First-principles data

| Crystal | Symmetry | System | Functional | Remark | Result |
|---|---|---|---|---|---|
| Al4Zr3C6 | R-3m | - | WC | - | DOS within ~0.4 eV of EF 0.167 states/eV per atom |
| HfScIr2 | P42/mmc | +3.6% uniaxial strain along [100], other dimensions held | PBEsol | doubtful: the cells may differ in a second way, such as a distortion that only some of them made, so their differences needn't come from the stated change | DOS within ~0.4 eV of EF 0.690 states/eV per atom |
| PtCo5Al6 | #65 | under 2 GPa pressure | PBEsol | - | DOS within ~0.4 eV of EF 0.502 states/eV per atom; spin polarization P close to the Fermi level 20.24 %; largest local magnetic moment (spin contribution) 0.314 μB |
| Gd3TiO | #115 | using the Gd3ZrO cell parameters | PBEsol | doubtful | DOS within ~0.4 eV of EF 1.192 states/eV per atom; Hill-averaged shear modulus GH 38.93 GPa; polycrystalline Young's modulus (Hill) 97.72 GPa; elastic stiffness constant C11 102.5 GPa; elastic stiffness constant C12 44.06 GPa; elastic stiffness constant C13 48.89 GPa |
| Ru5Co2 | #12 | ↑↑ spin arrangement | AM05 | - | DOS within ~0.4 eV of EF 1.184 states/eV per atom; spin polarization P close to the Fermi level -15.76 %; largest local magnetic moment (spin contribution) 1.470 μB |
| IrCoNi2Si8 | #166 | under 6 GPa pressure | r2SCAN-L | - | DOS within ~0.4 eV of EF 0.192 states/eV per atom |
| Hf3Ti2Se9Te | #156 | under 4.5 GPa pressure | MS0 | - | DOS within ~0.4 eV of EF 0.212 states/eV per atom |
| LiZrPdAl | #131 | - | PBEsol | - | DOS within ~0.4 eV of EF 0.469 states/eV per atom; total-energy difference E − E(ordered F-43m) 148.6 meV atom⁻¹ |
| W3ZrS6Te2 | #44 | under uniaxial strain of +2% in the [001] direction | optB88-vdW | - | DOS within ~0.4 eV of EF 0.406 states/eV per atom |
| Mn3ZnC2 | P63/mmc | spins alternating (11-20) planes | HSE06 | - | DOS within ~0.4 eV of EF 0.230 states/eV per atom; largest local magnetic moment (spin contribution) 3.345 μB; energy difference ΔE with respect to the ferromagnetically initialised state -43.56 meV per Mn atom |
| Pt5NiAs | #123 | - | HSE06 | - | DOS within ~0.4 eV of EF 0.361 states/eV per atom; largest local magnetic moment (spin contribution) 1.663 μB |
| VWO5 | C2/c | - | v2-sregTM | - | DOS within ~0.4 eV of EF 0.379 states/eV per atom |
| C26H12Br4FeO2S12 | #15 | biaxially strained by -2% in the (001) plane | LDA | - | DOS within ~0.4 eV of EF 0.110 states/eV per atom; spin polarization P close to the Fermi level -37.24 %; largest local magnetic moment (spin contribution) 3.567 μB |
| N2Te3O | #9 | - | rev-vdW-DF2 | - | DOS within ~0.4 eV of EF 0.200 states/eV per atom |
| TiWAl10 | #149 | biaxially strained by +1.5% in the (0001) plane | rVV10 | - | DOS within ~0.4 eV of EF 0.513 states/eV per atom |
| HfZrTi2As2 | #107 | - | v2-sregTM | - | DOS within ~0.4 eV of EF 0.582 states/eV per atom |